otherwise clean Si(001)-2×1, with its top three layers of Ge, reaction H* + H* → H2(g) (recombinative desorption) at the two atoms of one dimer (Ge-H and Ge-H), A = 2.36 nm² per surface cell by r2SCAN+rVV10 (remark: other bonds change too; the surface rearranged as it relaxed) → TS distance between the two H atoms that become bonded 1.11 angstrom, transition-state interatomic distance of the Ge–H bond broken in the reaction, smaller of two values 1.69 angstrom, transition-state interatomic distance of the Ge–H bond broken in the reaction, larger of two values 2.02 angstrom, νi(TS), lower bound 1177 1/cm